First-principles data

B4MoNbReV (Amm2) by DFT (r2SCAN) -> longest distance from Re to its first shell of neighbours 2.433 Å
Al2SnTe (I-42d) by TM -> volume 30 Å³ per atom
Mn8N (Fm-3m) by MACE-MPA-0 (machine-learned potential) -> volume 11 Å³ per atom
Cu4NbRu2Ta (Pmm2) by DFT (PBEsol) -> density of states within about 0.2 eV of the Fermi level 0.670 states/eV per atom
NaPb2RbSb2 (P3m1) by PET-OMat-S (machine-learned potential) -> volume 38 Å³ per atom
Cl2Zn (Pnnm) by DFT (PBEsol) -> computed band gap 3.2 eV
CdSnSSe (Pmm2), at 8 GPa by rVV10 -> computed band gap 0.0 eV
AgCNO (Cm) by TASK -> computed band gap 3.6 eV
Ni4AgSe8 (F-43m), +2.4% uniaxial strain along [111] by DFT (PBEsol) -> density of states within about 0.4 eV of the Fermi level 0.589 states/eV per atom, energy relative to the unstrained cell 1.922 meV/atom, uniaxial stress, positive in tension 1.272 GPa
GeC (P63/mmc), -1.2% uniaxial strain along [0001] by evGW0@r²SCAN -> computed band gap 0.8 eV
HNaSe (P2_1/m) by DFT (PBEsol) -> transverse speed of sound in a polycrystal 1.540 km/s, elastic Debye temperature 193.6 K
2H-TaS2 (P63/mmc) by MS-PBEl -> density of states within about 0.2 eV of the Fermi level 0.756 states/eV per atom
spinel GeMg2O4 by hybrid DFT (HSE06) -> mean electron mass 0.34 electron masses
H14O5Si6 (C2), at p = 3 GPa by rVV10 -> computed band gap 3.4 eV
Al2LaO6Ti (P4/mmm) by DFT (r2SCAN) -> volume 10 Å³ per atom
Sc2InGaO6 (R3), R3 order with 67% unlike pairs by MACE-MPA-0 (machine-learned potential) -> volume 13 Å³ per atom